{"compound": "WNi3Zn2", "space_group": "P4/mmm", "method": "DFT-HSE06", "remark": "doubtful: it includes the strain energy of another functional's geometry", "enthalpy of formation [eV/atom]": -0.10}
{"compound": "SrYAuSe3", "space_group": "P21/m", "system": "(010) surface, 4.1 Å film", "method": "HSE12", "IP [eV]": 5.76}
{"compound": "Y3PtAuAgIn3", "space_group": "P3", "system": "neutral Pt self-interstitial (Pt_i), supercell of 27 atoms", "method": "DFT-HSE06", "mean density of states in a window of roughly ±0.4 eV centred on E_F [states/eV per atom]": 0.335}
{"compound": "(100) TiAuAl surface", "space_group": "I4mm", "system": "8.8 Å slab", "method": "v2-sregTM", "work function φ [eV]": 3.94}
{"compound": "CaAuZn3", "space_group": "I4mm", "method": "DFT-r2SCAN", "length of lattice vector a [Å]": 4.139, "lattice constant c [Å]": 11.23, "volumetric mass density [g/cc]": 7.478, "mean nearest-neighbor separation [Å]": 2.659, "min. internuclear distance [Å]": 2.529}
{"compound": "BaBiSbO4", "space_group": "C2/m", "method": "r2SCAN+D3(BJ)", "hole effective mass (harmonic mean over directions) [m_0]": 1.443, "mixing energy relative to BaBi2O4 and BaSb2O4 in the C2/m structure [meV atom⁻¹]": -3.459}
{"compound": "(11-20) ilmenite NiTiO3 surface", "space_group": "R-3", "system": "5.0 Å slab", "method": "DFT-HSE06", "remark": "not the ground state", "net spin moment [μB/atom]": 0.40}
{"compound": "Ga2AlN2P", "space_group": "Imm2", "system": "(100) surface, 6.8 Å film", "method": "HISS", "theoretical min. direct gap [eV]": 3.560}